Ru(0001), with a full layer of H in fcc hollows, C atom (bonded to 3 H and N; one of 6 alike) of intact adsorbed Al(NMe2)3, coverage 0.99 per nm² | r²SCAN on r²SCAN+rVV10 geometries (remark: a bond of the surface opens) | Bader charge of C (ground state) 0.29 e | Bader charge of C (with the core hole, counting its charge) -0.79 e | adsorbate's gain of Bader electrons with the core hole (which overstates the charge transfer) 0.48 | range of the initial-state C 1s shifts over the like atoms (highest less lowest) 0.51 eV
Co interstitial in a-Zn2SiO4, charge state +2, EF at midgap, averaged over the lowest-energy site of each cell | DD-PBE0 on r²SCAN geometries (remark: not checked against measurements; a learned potential made the glass) | solution energy (against a free Co atom) -5.64 eV
hydroxylated α-Al2O3(0001) surface (15.3 bridging OH nm⁻²), reaction O-H* + (O)2BCl* → (O)3B* + HCl (later ligand exchange; following O-H* + BCl3 → O-BCl2* + HCl and then O-H* + O-BCl2* → (O)2BCl* + HCl; the grafted B is bonded to two O and one OH of the surface), slab model with a 1.37 nm² lateral cell | RPBE//r²SCAN+rVV10 (remark: r2SCAN+rVV10 missed its lab check on barriers) | activation barrier 0.17 eV | reverse barrier (from the adsorbed products) 0.45 eV | overall barrier (largest rise from any state to a later one, desorption included) 0.17 eV
amorphous In-Ga-Zn-O (In:Ga:Zn = 2:3:1), In atom (bonded to 6 O at 2.16 to 2.34 Å), defect-free, melt-quenched sample 3 | LAK on r²SCAN geometries (remark: such values missed their lab check, which had only other elements; a learned potential made the glass) | quadrupole coupling C_Q of ¹¹⁵In 98 MHz
BN, primary knock-on boron atom, hexagonal BN structure, bonded to 3 N, 192-atom cell at 0 K, at r2SCAN+rVV10's lattice, kicked about 3° off [-1010], 3° from pointing at a bonded neighbour, on a line that passes 0.1 Å from the N atom 1.4 Å ahead, one trajectory after a recoil of 39.1 eV | r²SCAN molecular dynamics | potential energy over the perfect crystal's (at 257.62 fs) 13.11 eV
BAs (F-43m) at a substitutional Ge doping level of 5.7×10²⁰ cm⁻³ (As-site dopant fraction x = 1.56%), neutral dopants arranged periodically, fixed undoped r2SCAN cell, without spin-orbit interaction | HSE06 on r²SCAN geometries (remark: this method missed its lab check) | calculated change in the band gap (undoped host with as many holes in jellium) -0.012 eV | optical effective mass (undoped host with as many holes in jellium) 0.331 m_e | unscreened plasma energy (undoped host with as many holes in jellium) 1.54 eV
pristine Si(001)(2×1), band of the bend of SiH bonded to Ge and two Si (2 modes per cell) at the reacting site after the step Ge2H6(g) → Ge2H5* + H* (at the two atoms of one dimer (bare Si and bare Ge)), computational cell 2.4 nm² in area | PBEsol (remark: not checked against measurements; the product may have lower forms; rough, from few k-points) | infrared intensity (per cell, summed over both in-plane directions) 570 km/mol
wurtzite AlN [#186], Ti_{Al}, spin state with total moment 0 μB for defect charge +1 and 1 μB for defect charge 0 | HSE06 | transition level above valence band (+1/0) 3.55 eV | transition level below conduction band (+1/0) 2.04 eV